With r²SCAN, we obtain for Cu₂In₃La₂ [#12] an avg. Bader charge (La) of 1.30 e, an avg. Bader charge (Cu) of -0.70 e and an avg. Bader charge (In) of -0.40 e.
With r²SCAN, we obtain for V₈W₅ [#166] an avg. Bader charge (V) of 0.40 e and an avg. Bader charge (W) of -0.64 e.
With r²SCAN, we obtain for Fe₄Ni₅Rh₄ [#87] an avg. Bader charge (Fe) of 0.58 e, an avg. Bader charge (Ni) of -0.12 e and an avg. Bader charge (Rh) of -0.44 e.
With r²SCAN, we obtain for Al₅MnNiZr [#107] an avg. Bader charge (Zr) of 0.83 e, an avg. Bader charge (Mn) of -1.14 e, an avg. Bader charge (Ni) of -2.02 e and an avg. Bader charge (Al) of 0.47 e.
With r2SCAN+rVV10, we obtain for CdPb₅Te₆ [#12] an avg. Bader charge (Pb) of 0.76 e, an avg. Bader charge (Cd) of 0.70 e and an avg. Bader charge (Te) of -0.75 e.
Calculations on Co₈Hf₂ScTa [#160] with r²SCAN yield an avg. Bader charge (Sc) of 1.50 e, an avg. Bader charge (Hf) of 1.43 e, an avg. Bader charge (Ta) of 0.87 e and an avg. Bader charge (Co) of -0.65 e.
With r²SCAN, we obtain for Cr3Mn2N [P41] an avg. Bader charge (Cr) of 0.67 e, an avg. Bader charge (Mn) of -0.20 e and an avg. Bader charge (N) of -1.61 e.
With r²SCAN, we obtain for AsCa₂Pd₄Sn₃ [#115] an avg. Bader charge (Ca) of 1.46 e, an avg. Bader charge (Pd) of -0.79 e, an avg. Bader charge (Sn) of 0.22 e and an avg. Bader charge (As) of -0.42 e.
Calculations on Rb3Na3CaBr8 [R-3m] with r2SCAN+rVV10 yield an avg. Bader charge (Rb) of 0.83 e, an avg. Bader charge (Na) of 0.88 e, an avg. Bader charge (Ca) of 1.56 e and an avg. Bader charge (Br) of -0.84 e.
Calculations on C₁₇H₁₃N₃O [#2] with r2SCAN+rVV10 yield an avg. Bader charge (C) of 0.18 e, an avg. Bader charge (H) of 0.07 e, an avg. Bader charge (O) of -1.23 e and an avg. Bader charge (N) of -0.92 e.
Calculations on Co₂H₆HfZr [#38] with r²SCAN yield an avg. Bader charge (Hf) of 1.91 e, an avg. Bader charge (Zr) of 1.83 e, an avg. Bader charge (Co) of -0.24 e and an avg. Bader charge (H) of -0.54 e.
Calculations on Cd(CH₄N₂S)₂(SCN)₂·2H₂O [#2] with r2SCAN+rVV10 yield an avg. Bader charge (Cd) of 1.15 e, an avg. Bader charge (C) of 0.81 e, an avg. Bader charge (O) of -1.23 e, an avg. Bader charge (N) of -1.35 e, an avg. Bader charge (H) of 0.52 e and an avg. Bader charge (S) of -0.03 e.
With r²SCAN, we obtain for CoGaMgRh [#216] an avg. Bader charge (Mg) of 1.59 e, an avg. Bader charge (Co) of -0.38 e, an avg. Bader charge (Rh) of -1.38 e and an avg. Bader charge (Ga) of 0.17 e.
With r2SCAN+rVV10, we obtain for AsGe₂La₆S₃ [#12] an avg. Bader charge (La) of 1.62 e, an avg. Bader charge (Ge) of -1.83 e, an avg. Bader charge (As) of -1.72 e and an avg. Bader charge (S) of -1.45 e.
With r²SCAN, we obtain for La9In5S21 [R3] an avg. Bader charge (La) of 1.97 e, an avg. Bader charge (In) of 1.34 e and an avg. Bader charge (S) of -1.16 e.
Calculations on SrLuIO6 [P-31c] with r²SCAN yield an avg. Bader charge (Sr) of 1.71 e, an avg. Bader charge (Lu) of 2.23 e, an avg. Bader charge (I) of 3.65 e and an avg. Bader charge (O) of -1.27 e.